the gas-phase reaction AlMeCl2 + H2O → AlMeCl(OH) + HCl was studied in ωB97M(2)//PBE0-D3(BJ) (remark: not checked against measurements), where its ΔH_298K for the reaction equals 17.3 kJ/mol.
low-density amorphous InGaZnO4 (mass density 5.24 g/cm³) containing an O_i defect (at a site where it rests at charge 0 as a peroxide ion, with O bonded to Zn at 2.11 Å, In at 2.21 Å, and O bonded to Ga at 1.90 Å, In at 2.25 Å, Fermi level at the conduction band minimum, against ½O2) was studied in DFT-HSE06 (remark: a learned potential made the glass; not checked against measurements, and a related check on crystals missed; one site in one model), where its formation energy in charge state 0 equals 0.87 eV and its formation energy in charge state -2 equals -1.07 eV.
O on As's site in zinc-blende GaAs [F-43m] (neutral, 1 unpaired electron, O relaxed off the site, 1e20 defects/cm³, 300 K, relaxation-time approximation) was studied in PBEsol (partly with r2SCAN force constants) + T-matrix and Boltzmann transport (remark: the same calculation in r2SCAN missed its lab check; leaves out scattering by the defect's spin or reorientation; rough, as it relaxed to another structure than r2SCAN's; that move may be an artifact of one k-point), where its frequency below which phonons carry 50% of the heat equals 1.4 THz and its cutoff phonon mean free path for 50% accumulation of κ_lat equals 200 nm.
a freestanding (110)-oriented ZrO2 thin film 8 cation layers thick, cut from the ferroelectric orthorhombic Pca2_1 phase (c-axis polarization, 2 H2O added to each side of the slab, in-plane cell area 37 Å²) was studied in r2SCAN+rVV10 (remark: this method missed its lab check), where its E_surf (mean of both faces, relative to the crystal and free H2O at 0 K) equals 0.20 J/m^2 and its total-energy change on adsorption per H2O added to the pristine slab (negative if stabilizing) equals -1.957 eV.
Within binary-encounter-Bethe (BEB) theory on Hartree-Fock orbitals with an ωB97M-V threshold, gaseous HfO2 (name: hafnium dioxide) (remark: not checked against measurements; Hartree-Fock's electronic state may differ from DFT's) is found to have an electron collisional ionisation rate coefficient in a Maxwellian plasma with kT_e = 2 eV of 2.7e-16 m³/s, an electron collisional ionisation rate coefficient in a Maxwellian plasma with kT_e = 3 eV of 2.1e-15 m³/s, an electron collisional ionisation rate coefficient in a Maxwellian plasma with kT_e = 5 eV of 1.3e-14 m³/s and an electron collisional ionisation rate coefficient in a Maxwellian plasma with kT_e = 10 eV of 6e-14 m³/s.
Within HSE06 on r2SCAN geometries, an O atom (neighbours Ga at 1.88 Å (which has 4 O), In at 2.20 Å (5 O), In at 2.25 Å (6 O), In at 2.33 Å (5 O); 2.71 Å from the defect) at an O vacancy holding one H (charge +1; as H on metal; the missing O was bonded to 3 In; nearest metals In at 2.0 Å, In at 2.0 Å, In at 2.2 Å, Ga at 3.5 Å and Zn at 3.7 Å) in amorphous phase of In-Ga-Zn-O with 3:1:2 cation stoichiometry (remark: such values missed their lab check; a learned potential made the glass) is found to have a ¹⁷O NMR quadrupolar coupling parameter C_Q of -2.58 MHz and an electric-field-gradient (EFG) asymmetry η of 0.81.
Within ωB97M-V/SMD//B3LYP-D4, aqueous-phase Si–O hydrolysis of Si(OH)3-OGe(OH)3, a cluster mimicking the oxide on SiGe, with H3O⁺ as the acid (with 3 extra explicit water molecules and 1 M etchant, via an associative route) (remark: this method missed its lab check; the change with temperature is unreliable; probably too high, as the hydronium must stay beside the bond) is found to have a Gibbs free energy barrier at 80 °C (largest rise from the reactants or any preceding minimum) of 96.1 kJ/mol, a base-10 logarithm of the per-bond Eyring rate in s⁻¹ at 80 °C and an etchant concentration of 1 mol L⁻¹ of -1.4, a Gibbs free energy barrier at 160 °C (largest rise from the reactants or any preceding minimum) of 115.0 kJ/mol and a base-10 logarithm of the per-bond Eyring rate in s⁻¹ at 160 °C and an etchant concentration of 1 mol L⁻¹ of -0.9.
The reaction HfCl4 → HfCl3* + Cl* at a full inhibitor layer of (dimethylamino)trimethylsilane (bound by SiMe3(NMe2) + H* → SiC3H9* + C2H7N; 2.5 per nm²), less one molecule per cell, on amorphous HfO2 surface bearing 6.7 OH groups per nm² (10 Pa gas pressure, 1.19 nm² cell) was studied in transition-state theory on optB88-vdW//r2SCAN+rVV10 (remark: not checked against measurements; an unconfirmed saddle; one patch of a glass that a learned potential made; with estimated vibrations), where its Arrhenius activation energy referenced to the adsorbed state at 250 °C equals 1.03 eV, its log10 of the forward rate constant from the adsorbed state (s⁻¹) at 250 °C equals 2.7 and its lg(r_f / s⁻¹) per site, reverse reaction excluded, T = 250 °C equals 2.7.
Within DFT-r2SCAN, cubic Laves phase Al2Y (remark: not checked against measurements) is found to have a ρ₀λ product (constant mean free path approximation) of 17.5 ×10⁻¹⁶ Ω m².
Within ωB97X-D3(BJ), the gas-phase ligand exchange PtF6 + BH3 → PtHF5 + BH2F (remark: a species has a lower, rearranged form) is found to have a r(Pt–H) for the bond formed in the first product of 1.54 Å, a Pt–H Mayer bond order in the first product (new bond) of 0.87 and a q_Hirshfeld(Pt) in product 1 of 0.90 e.
Within rev-vdW-DF2 on r2SCAN+rVV10 geometries, the reaction Al-O + H2 → Al-H + H-O of one molecule with one Al-O bond in amorphous Al2O3 (at one 1.83 Å bond picked as typical, with the attacked Al bonded to 5 O, and the leaving O to 3 Al at angles of 98° and 107° to the bond) (remark: the same calculation in r2SCAN+rVV10 missed its lab check on reaction energies; a learned potential made the glass; other bonds change too; the search is unsure in glasses with a metal) is found to have a product-state energy with the free molecule plus empty glass as the zero of energy (negative = more stable) of 1.72 eV.
Within RPBE on r2SCAN geometries, the coherent (111) twin boundary in Pt (platinum) [Fm-3m] (remark: not checked against measurements) is found to have a fault energy per unit area of 136 mJ/m².
Within HSE06 ΔSCF on r2SCAN+rVV10 geometries, a C atom (in C4H14N3Sn; bonded to 3 H and N; one of 4 alike) of the adsorbed product of the step O-Sn(NMe2)3* + NH3 → O-Sn(NH2)(NMe2)2* + HNMe2 (earlier: Sn(NMe2)4 binds at O-H and loses NMe2 as HNMe2) on low-cristobalite SiO2 (101) facet terminated by single silanols at 4.9/nm² (0.61 nm⁻² coverage) (remark: not checked against measurements; the product may have lower forms) is found to have a C 1s XPS peak shift in binding energy, referenced to the C site bonded to 3 H and N in the gas-phase TDMASn precursor of 0.39 eV.
Within PBE0-D3(BJ)//ωB97X-D3(BJ), the gas-phase dissociative ionization e⁻ + BrCN → CBr⁺ + N + 2 e⁻ (parent molecule: cyanogen bromide) is found to have a thermodynamic threshold (T = 0 K) of 16.93 eV.
Within DFT-r2SCAN, In,Ta-codoped polar orthorhombic ZrO2 (Pca2₁) with 3.12% In and 3.12% Ta on the cation sites (cell and ions relaxed to zero stress, single Zr30InTaO64 SQS cell) (remark: not checked against measurements) is found to have a calculated E_gap (counting any defect levels) of 4.14 eV.
Within RPBE//rev-vdW-DF2, B–C bond cleavage (BC* → B* + C*) on the Si termination of CoSi2(111) is found to have a reaction barrier measured from the adsorbed reactant of 1.53 eV.
The removal of one surface atom as PCl3(g) on initially clean InP(110) with 6.1 adsorbed HCl molecules per nm² (surface area of 1.47 nm² per cell) was studied in r2SCAN+rVV10 (remark: not checked against measurements; a rebuilt layer, which a real surface needn't reach; an upper bound), where its lowest removal energy found among the sites, with any ligands supplied by the surface equals 4.80 eV.
Within ωB97M-V/C-PCM//B3LYP-D4, aqueous-phase Si-C bond scission by acidic hydrolysis (H3O⁺) in the Si(OH)3-CH2SiH3 cluster model of SiC or SiCO (dissociative route in 1 M etchant with 3 extra explicit solvent waters) (remark: this method missed its lab check; probably too high, as the hydronium must stay beside the bond) is found to have a relative Gibbs energy of the post-reaction complex (25 °C, separated reactants as zero) of -32.7 kJ/mol.
Within TASK, ZrNi2Al5 [I4/mmm] (remark: not checked against measurements) is found to have an a-axis ρ₀λ figure of merit in the constant-mean-free-path approximation of 13.5 ×10⁻¹⁶ Ω m², a (ρ₀λ)_c, constant mean free path of 36.5 ×10⁻¹⁶ Ω m² and a direction-averaged ρ₀λ product (constant mean free path approximation) of 17.1 ×10⁻¹⁶ Ω m².
a perovskite (SrHfO3)_8 cell with 1 O missing and Y occupying 2 of the Hf positions (lowest-energy configuration found, zero stress, space group Pm, pseudocubic axes with a ≤ b ≤ c) was studied in PBEsol on r2SCAN+rVV10 geometries (remark: this method missed its lab check), where its electronic dielectric constant along a equals 4.36, its relative permittivity at optical frequencies for E ∥ b equals 4.32 and its c-axis electronic dielectric constant equals 4.32.
The reaction [C5H7N2]* + Ru(tmm)(CO)3 → [C5H7N2]Ru(tmm)(CO)2* + CO (Ru(tmm)(CO)3 = tricarbonyl(trimethylenemethane)ruthenium) at a full inhibitor layer of 1,3-dimethylimidazol-2-ylidene (bound by IMe → C5H7N2* + ½ H2; 3.4 per nm²), less one molecule per cell, on clean (111) surface of copper (10 Pa gas pressure, 1.48 nm² cell) was studied in transition-state theory on r2SCAN+rVV10 (remark: not checked against measurements; from a constrained structure, not a true saddle; the final products' energy is unknown; with estimated vibrations), where its log10 of the net rate per site in s⁻¹ at 150 °C, ignoring competing reactions equals -32.1, its log10 of the net rate per site in s⁻¹ at 250 °C, ignoring competing reactions equals -26.1 and its log10 of the net rate per site in s⁻¹ at 350 °C, ignoring competing reactions equals -22.0.
Within r2SCAN+rVV10, the etch step (*Si)2(*SiH)SnF + HF(g) + H2O(g) → (*Si)(*SiH)SnF2 + *SiH + H2O(g) (HF breaking the Sn-Si back bond, with H2O as the proton's relay; Sn in place of the reacting Si atom) on Si(100)-(2×1), with one H on each dimer atom (1.18 nm² cell) is found to have an equilibrium length of the newly formed Sn-F bond in the optimized product structure of 1.93 Å and an equilibrium length of the newly formed Si-H bond in the optimized product structure of 1.49 Å.
Within RPBE ΔSCF on r2SCAN+rVV10 geometries, a Si atom (bonded to C and 3 Cl) of gaseous trichloro(methyl)silane (SiMeCl3) (molecule in vacuo) is found to have a Si 2p3/2 CEBE (vs. vacuum, calibrated to one measured line) of 108.93 eV and a ΔE_B(Si 2p3/2) relative to Si bound to 4 H in SiH4(g) of 1.83 eV.
the gas-phase ion-pair formation e⁻ + Se(NMe2)(OH) → Se(OH)⁻ + NMe2⁺ + e⁻ was studied in CCSD(T)//ωB97X-D3(BJ) (remark: not checked against measurements; a ground state's spin is unsure; the ion is taken intact, though it has a lower isomer), where its thermodynamic threshold (T = 0 K) equals 9.49 eV.